According to r2SCAN+U, the (1 1 0) face of monoclinic Mn5 O8 (space group C2/m, no. 12) (top layer O, then O and Mn, from the bulk band edges) has a valence band maximum below the vacuum level of 6.45 eV. According to HSE06 hybrid DFT, the (1 0 0) face of double perovskite Sr₂CoNbO₆ (space group Fm-3m, no. 225) (top layer CoNbO₄, then Sr₂O₂, from the bulk band edges) has a valence band maximum below the vacuum level of 7.10 eV.